DFT results

Task: estimate the DFT-r2SCAN result for monoclinic bismuth scandium oxide (space group #12).
Answer: electron DOS effective mass 1.5 m_0, effective density of states in the conduction band at 300 K 4.6e+19 cm^-3, energy separation between the two lowest conduction bands 0.22 eV, hole effective mass mp* 2.3 m_0, effective hole mass for density of states calculations 4.1 m_0 and effective density of states for holes at T = 300 K 2.1e+20 cm^-3

Task: estimate the DFT-r2SCAN result for α-trigermanium tetranitride.
Answer: electron DOS effective mass 0.26 m_0, effective density of states in the conduction band at 300 K 3.4e+18 cm^-3, energy separation between the two lowest conduction bands 1.55 eV, hole effective mass mp* 1.5 m_0, effective hole mass for density of states calculations 6.0 m_0 and effective density of states for holes at T = 300 K 3.7e+20 cm^-3

Task: estimate the DFT-r2SCAN result for monoclinic Mo3ZrCs2O12 (space group #15).
Answer: electron DOS effective mass 4.1 m_0, effective density of states in the conduction band at 300 K 2.1e+20 cm^-3, energy separation between the two lowest conduction bands 0.02 eV, hole effective mass mp* 12 m_0, effective hole mass for density of states calculations 13 m_0 and effective density of states for holes at T = 300 K 1.2e+21 cm^-3

Task: estimate the r²SCAN+rVV10 result for cubic NpFr2I6 (space group #225).
Answer: electron DOS effective mass 8.5 m_0, effective density of states in the conduction band at 300 K 6.2e+20 cm^-3, energy difference from the first conduction band to the next with the same spin 0.00 eV, hole effective mass mp* 4.2 m_0, effective hole mass for density of states calculations 7.5 m_0 and effective density of states for holes at T = 300 K 5.2e+20 cm^-3

Task: estimate the DFT-r2SCAN result for trigonal SnB2O3F2 (space group #157).
Answer: electron DOS effective mass 2.5 m_0, effective density of states in the conduction band at 300 K 9.9e+19 cm^-3, energy separation between the two lowest conduction bands 1.14 eV, hole effective mass mp* 1.7 m_0, effective hole mass for density of states calculations 2.9 m_0 and effective density of states for holes at T = 300 K 1.2e+20 cm^-3

Task: estimate the r²SCAN+rVV10 result for triclinic C20H16N4O16Yb2 (space group #2).
Answer: electron DOS effective mass 23 m_0, effective density of states in the conduction band at 300 K 2.7e+21 cm^-3, energy difference from the first conduction band to the next with the same spin 2.97 eV, hole effective mass mp* 6.0 m_0, in-plane hole effective mass 4.0 m_0 and effective hole mass for density of states calculations 6.1 m_0

Task: estimate the r²SCAN+rVV10 result for orthorhombic C8H8Cl4N4Pt (space group #64).
Answer: electron DOS effective mass 11 m_0, effective density of states in the conduction band at 300 K 9.2e+20 cm^-3, energy separation between the two lowest conduction bands 0.00 eV, hole effective mass mp* 4.9 m_0, effective hole mass for density of states calculations 11 m_0 and effective density of states for holes at T = 300 K 8.6e+20 cm^-3

Task: estimate the DFT-r2SCAN result for orthorhombic zinc tantalate.
Answer: electron DOS effective mass 5.3 m_0, effective density of states in the conduction band at 300 K 3.1e+20 cm^-3, energy separation between the two lowest conduction bands 0.00 eV, hole effective mass mp* 2.5 m_0, effective hole mass for density of states calculations 3.8 m_0 and effective density of states for holes at T = 300 K 1.9e+20 cm^-3

Q: What does r²SCAN+U give for monoclinic Fe3MnCa4O10 (space group #14)?
A: The electron DOS effective mass is 1.2 m_0, the effective density of states in the conduction band at 300 K is 3.3e+19 cm^-3, the energy difference from the first conduction band to the next with the same spin is 0.93 eV, the hole effective mass mp* is 6.8 m_0, the effective hole mass for density of states calculations is 5.8 m_0 and the effective density of states for holes at T = 300 K is 3.5e+20 cm^-3.

Q: What does r²SCAN+rVV10 give for tetragonal SnKRbCl4 (space group #107)?
A: The electron DOS effective mass is 1.1 m_0, the effective density of states in the conduction band at 300 K is 2.7e+19 cm^-3, the energy separation between the two lowest conduction bands is 0.00 eV, the hole effective mass mp* is 0.23 m_0, the effective hole mass for density of states calculations is 0.84 m_0 and the effective density of states for holes at T = 300 K is 1.9e+19 cm^-3.

Q: What does r²SCAN+rVV10 give for orthorhombic Cu2Bi5Rb3S10 (space group #58)?
A: The electron DOS effective mass is 2.4 m_0, the effective density of states in the conduction band at 300 K is 9.2e+19 cm^-3, the energy separation between the two lowest conduction bands is 0.00 eV, the hole effective mass mp* is 1.3 m_0, the effective hole mass for density of states calculations is 6.0 m_0 and the effective density of states for holes at T = 300 K is 3.7e+20 cm^-3.

Q: What does DFT-r2SCAN give for monoclinic Cr2BiCsO8 (space group #12)?
A: The electron DOS effective mass is 2.5 m_0, the effective density of states in the conduction band at 300 K is 9.7e+19 cm^-3, the energy separation between the two lowest conduction bands is 0.35 eV, the hole effective mass mp* is 4.0 m_0, the effective hole mass for density of states calculations is 5.5 m_0 and the effective density of states for holes at T = 300 K is 3.2e+20 cm^-3.